[PBEsol] Sr2Sn2Bi in #65 (remark: without LO-TO splitting): highest zone-center phonon = 174 cm⁻¹